Within RPBE on rescaled r²SCAN geometries, H at a vacancy trap on the Si sublattice of Pd2Si [#189] (energetically most favorable Si site, H adjacent to 3 Pd) (remark: not checked against measurements) is found to have a binding energy of interstitial hydrogen to the vacancy excluding ZPE (positive for attraction) of 0.65 eV and a vacancy trap binding energy for the hydrogen interstitial (attraction positive, r2SCAN ZPVE included) of 0.64 eV.